Calculated properties

ωB97X-D3(BJ) predicts that the transition structure for formation of TaClI4 and BCl2I via gas-phase ligand exchange of TaI5 with BCl3 (step 1 of the 2-step path with 2S+1 = 1) has a boron–iodine distance for the bond that the reaction forms of 2.73 angstrom and a B–I Mayer BO (bond made in the reaction) of 0.32.